1. orthorhombic Sc₆Co₂Bi (Immm): r²SCAN ⟨q_Bader⟩(Sc) 1.13 e, ⟨q_Bader⟩(Co) -2.39 e, ⟨q_Bader⟩(Bi) -1.98 e
2. orthorhombic LaMg₇Zn₅ (Imm2): r²SCAN ⟨q_Bader⟩(La) 1.03 e, ⟨q_Bader⟩(Zn) -1.78 e
3. Ta2PtSe4S2 (C2/m): r2SCAN+rVV10 ⟨q_Bader⟩(Pt) 0.05 e, ⟨q_Bader⟩(Ta) 1.89 e, ⟨q_Bader⟩(Se) -0.60 e, ⟨q_Bader⟩(S) -0.71 e
4. monoclinic Pd₄Pt₂Cu₃ (C2/m): r²SCAN ⟨q_Bader⟩(Pd) -0.10 e, ⟨q_Bader⟩(Pt) -0.28 e, ⟨q_Bader⟩(Cu) 0.32 e
5. (UO2)2(C2O4)(OH)2·2H2O (P-1): r2SCAN+rVV10 ⟨q_Bader⟩(U) 3.11 e, ⟨q_Bader⟩(H) 0.65 e, ⟨q_Bader⟩(C) 1.77 e, ⟨q_Bader⟩(O) -1.14 e
6. hexagonal RbMnBr₃ (rubidium manganese bromide) (P6₃/mmc): r2SCAN+U+rVV10 ⟨q_Bader⟩(Rb) 0.88 e, ⟨q_Bader⟩(Mn) 1.33 e, ⟨q_Bader⟩(Br) -0.74 e
7. orthorhombic La₂Ni₂Si (Immm): r²SCAN ⟨q_Bader⟩(La) 1.21 e, ⟨q_Bader⟩(Ni) -0.81 e, ⟨q_Bader⟩(Si) -0.79 e
8. monoclinic NiCoMnS₃ (P2₁/m): r2SCAN+rVV10 ⟨q_Bader⟩(Ni) 0.43 e, ⟨q_Bader⟩(Co) 0.65 e, ⟨q_Bader⟩(Mn) 1.14 e, ⟨q_Bader⟩(S) -0.74 e
9. orthorhombic BaGe₂O₅ (barium digermanate) (Cmce): r²SCAN ⟨q_Bader⟩(Ba) 1.63 e, ⟨q_Bader⟩(Ge) 2.48 e, ⟨q_Bader⟩(O) -1.32 e
10. orthorhombic AlCrO₄ (Cmmm): r2SCAN+U ⟨q_Bader⟩(Al) 2.59 e, ⟨q_Bader⟩(Cr) 2.23 e, ⟨q_Bader⟩(O) -1.21 e
11. rhombohedral Bi₂MgSe₄ (R-3m): r2SCAN+rVV10 ⟨q_Bader⟩(Bi) 1.12 e, ⟨q_Bader⟩(Mg) 1.67 e, ⟨q_Bader⟩(Se) -0.98 e
12. tetragonal IrZn₄ (I4/m): r²SCAN ⟨q_Bader⟩(Ir) -1.14 e, ⟨q_Bader⟩(Zn) 0.29 e